{"compound": "AuLaO3", "space_group": "P2_1/m", "system": "(100) surface, slab thickness = 3.8 Å", "method": "r²SCAN", "calculated electronic band gap [eV]": 2.02}
{"compound": "In4ScN5", "space_group": "I4/m", "method": "SCAN+rVV10", "CBM effective mass [m_e]": 0.14}
{"compound": "rock-salt manganese mononitride", "method": "GGA-PBEsol", "total spin magnetic moment of the cell [Bohr magnetons]": 42.19, "largest local spin magnetic moment μ_spin [Bohr magnetons]": 2.409, "measured": "MnN (θ, tetragonally distorted rocksalt, I4/mmm): ordered moment = 3.3 μB (for Mn, 298 K, neutron powder diffraction)"}
{"compound": "SnAu2Mg4", "space_group": "R-3m", "system": "(0001) surface, slab thickness = 7.7 Å", "method": "MS-PBEl", "surface energy σ [J m-2]": 0.77}
{"compound": "Al2Ag2Sr", "space_group": "I4/mmm", "system": "(100) surface, slab thickness = 6.5 Å", "method": "r²SCAN", "work function [eV]": 3.38}
{"compound": "Li3HTeO4", "space_group": "P2_1/m", "method": "r2SCAN+D3(BJ)", "unit cell dimension a [Å]": 5.375, "b [Å]": 6.288, "lattice parameter c [Å]": 6.516}
{"compound": "NiVBaP2", "space_group": "I-4m2", "system": "(100) surface, slab thickness = 7.7 Å", "method": "GGA-PBEsol", "net spin moment [μ_B/atom]": 0.21}
{"compound": "RuZrSi", "space_group": "Cc", "system": "neutral Ru-on-Zr antisite defect (Ru_{Zr}) (11-fold site), pure-element reservoirs, 36-atom supercell", "method": "optB88-vdW", "remark": "doubtful: it includes the strain energy of another functional's geometry", "formation enthalpy [eV]": 2.01}